We ran ωB97X-D3(BJ) on gaseous Ge(MeCp)2 (name: bis(methylcyclopentadienyl)germanium) and found that its shortest Ge-C distance (center to ligand) is 2.284 Å, its longest Ge-C distance (center to ligand) is 2.782 Å and its MeCp-Ge-MeCp angle is 151 degrees.